DFT results

## Al2In2SSe3 (space group Pm)
PBEsol+D3(BJ) results
formation energy: -0.61 eV per atom

## BCGa2Zr8 (space group P422)
OFR2 results
remark: doubtful: it includes the strain energy of another functional's geometry
formation energy: -0.41 eV per atom

## Al4Co3Ru5Ta4 (space group P-43m)
PBEsol results
formation energy: -0.57 eV per atom

## AlGaK2Se4 (space group C2)
SCAN+rVV10 results
formation energy: -1.16 eV per atom

## AuSb2Sn (space group Cmmm)
PET-OMat-S (machine-learned potential) results
formation energy: -0.04 eV per atom

## Sr2HfTe4 (space group Pbam)
PET-OMAD-S (machine-learned potential) results
formation energy: -1.27 eV per atom

## ordered Hf0.125Zr0.875Si (space group Cm)
PET-MAD-S 1.6 (machine-learned potential) results
formation energy: -0.98 eV per atom

## Ba3Mg3Au6ZnCd2 (space group C2)
PBEsol results
formation energy: -0.54 eV per atom

## CaH6RuSr (space group F-43m)
WC results
formation energy: -0.75 eV per atom

## Pt2Se3S (space group P-3m1)
r2SCAN+D3(BJ) results
formation energy: -0.46 eV per atom

## Cl2CoO8 (space group R-3)
r2SCAN results
remark: doubtful: it includes the strain energy of another functional's geometry
formation energy: -0.15 eV per atom

## HgISbTe (space group Cm)
r2SCAN results
formation energy: -0.29 eV per atom